Calculated properties

At the DFT-r2SCAN level, PbMo3Se3 (P63/m) shows a density ρ of 8.13 g/cc, an E_compound − E_competing phases of 91 meV/atom and a cohesive energy of 4.32 eV/atom.
When Bi2O3 (monoclinic, P21/c) is measured, the density is 9.04 g/cm³. At the DFT-PBEsol level, Bi2O3 (P-3m1) shows a density ρ of 10.21 g/cc.
According to HSEsol, Ba2HfTiSe6 (P3m1) has a density ρ of 6.14 g/cc and an E_compound − E_competing phases of 37 meV/atom.
According to DFT-PBE, CuSi2P3 (Imm2) has a density ρ of 3.23 g/cc, an E_compound − E_competing phases of -69 meV/atom, a cohesive energy of 4.07 eV/atom and a density of states at the Fermi energy of 0.08 per eV per atom.
At the r2SCAN+rVV10 level, ScAsO4·H2O (C2/c) shows a density ρ of 3.35 g/cc, an E_compound − E_competing phases of 33 meV/atom and a cohesive energy of 4.92 eV/atom.
At the r2SCAN+U level, Ba2CrO4 (C2/m) shows a density ρ of 5.40 g/cc and an E_compound − E_competing phases of 27 meV/atom.
According to DFT-PBE, LiY4Sn4 (P21/c) has a density ρ of 5.69 g/cc, an E_compound − E_competing phases of 28 meV/atom, a cohesive energy of 4.16 eV/atom and a density of states at the Fermi energy of 0.62 per eV per atom.
According to DFT-r2SCAN, Li2TiF6 (P-31m) has a density ρ of 3.23 g/cc and a cohesive energy of 4.96 eV/atom.
At the r2SCAN+U level, Mg2Ni3O8 (R-3m) (treated as non-magnetic) shows a density ρ of 4.35 g/cc.
At the DFT-r2SCAN level, Cu7Rh2O8 (C2/m) shows a density ρ of 6.06 g/cc, an E_compound − E_competing phases of 51 meV/atom, a cohesive energy of 4.26 eV/atom and a density of states at the Fermi energy of 0.49 per eV per atom.
In the lab, SmCrO3 (Pnma) shows a density of 7.352 g/cm³ (perovskite, from unit-cell volume). At the DFT-PBE level, orthorhombic SmCrO3 shows a density ρ of 7.24 g/cc and an E_compound − E_competing phases of -55 meV/atom.
According to DFT-r2SCAN, CuIrF7 (C2/m) has a density ρ of 4.55 g/cc, an E_compound − E_competing phases of 11 meV/atom and a cohesive energy of 3.60 eV/atom.